Computed values

formula  symmetry  case  functional  remark  EA [eV]
HfZrSnS₆  R3  2D slab, 2L  r2SCAN+D3(BJ)+SOC  -  5.86
Sr₂CaO₃  P3̄m1  (101̄0)-oriented surface, 9.2 Å thick film  r2SCAN+D4  -  1.82
TiSnS₃Se  Imm2  (110)-oriented surface, 10.1 Å thick film  HSE06  -  4.83
LiMgBN₂  I4̄m2  (100)-oriented surface, 11.3 Å thick film  rMS-RPBEl  -  1.71
Al₂BP₃  -  (100)-cut slab, film thickness ~7 Å, plane indexed on the ordered lattice, As replacing the outermost P atoms  HSE06  -  4.46
PbO₂  -  (110)-cut slab, thickness ~9 Å, S replacing the outermost O atoms  HSE06  -  5.99
LiGaPb₂O₆  P3̄1m  (101̄0)-oriented surface, 14.0 Å thick film  r²SCAN  -  6.07
Li3AlGa2O6  Cm  (010) surface, 9.2 Å film  HSE12  -  3.32
Na2ThAs2  P-3m1  (10-11) surface, 6.9 Å film  PBEsol  -  2.64
Ba₂SnTe₃  C2/c  (001)-oriented surface, 9.0 Å thick film  WC  -  1.89
Rb₂K₂CdP₂  R3̄m  (112̄0)-oriented surface, 11.6 Å thick film  PBEsol  -  2.08
ZnSbI  Cmcm  2D slab, 2L  r2SCAN+rVV10  -  4.09
SrHN  Cmcm  (100) surface, 12.9 Å film  HISS  -  0.98
Cu₂HgIn₂S₅  Cm  (010)-oriented surface, 7.9 Å thick film  HISS  -  4.22
ordered KHgAs₀.₅Sb₀.₅  P3m1  (112̄0)-oriented surface, 9.3 Å thick film  HSE06  -  2.82
Ba₂CN₂I₂  C2/m  (010)-oriented surface, 7.1 Å thick film  vdW-DF2  -  2.53
AgAlS₂  Pna2₁  (010)-oriented surface, 3.9 Å thick film  HISS  -  3.03
Pb₃Sn₂Se₅  Immm  (100)-oriented surface, 8.5 Å thick film  r²SCAN  -  3.48
Si₂CGe  Fmm2  (110)-oriented surface, 13.0 Å thick film  HSE06  -  4.28
K₃Cl₂I  P3̄m1  (112̄0)-oriented surface, 11.4 Å thick film  r²SCAN  -  1.18
InGa₂As₃  C2  (100)-oriented surface, 18.4 Å thick film  PBEsol  -  4.27
TiMnO₄  I4̄m2  (100)-oriented surface, 3.7 Å thick film  vdW-DF-C09  -  5.51
Hf2Pt3S7Se3  -  neutral Pt-on-Hf antisite (next to 1 S and 5 Se) in a sheet, 30-atom cell  BEEF-vdW  doubtful  4.96
GdVO4  I41/a  (001) surface, 8.5 Å film  r²SCAN  -  4.31
clinopyroxene NaFeGe₂O₆  -  (001)-oriented surface, 10.5 Å thick film  MS1  not the ground state  6.19
SrIn₂I₄  C2/m  (100)-oriented surface, 12.2 Å thick film  PBEsol  -  3.26
CoCrO₄  Cmcm  (110)-oriented surface, 13.4 Å thick film  r2SCAN+rVV10  -  4.65
CsRbH2Cl4  I422  (100) surface, 10.7 Å film  HISS+SOC  -  1.24
Ba2MgAs2  Cmc21  (100) surface, 9.1 Å film  HSE06  -  2.49
ScWN₃  P2₁/m  (010)-oriented surface, 6.9 Å thick film  HSE06  -  2.64
BaCrO₄  I4₁/amd  (100)-oriented surface, 3.9 Å thick film  r²SCAN  -  3.97
GaAl₂As₂Sb  Imm2  (010)-oriented surface, 12.4 Å thick film  EV93  -  3.60